{"compound": "FeTi₃N(110)", "space_group": "Cmcm, orthorhombic", "system": "8.6 Å film", "method": "r²SCAN", "electronic density of states near the Fermi level (within about 0.2 eV) [states/eV per atom]": 0.754}
{"compound": "Zr6AlAs2", "space_group": "P-62m", "system": "(10-10) surface, 19.0 Å film", "method": "GGA-PBEsol", "electronic density of states near the Fermi level (within about 0.2 eV) [states/eV per atom]": 0.784}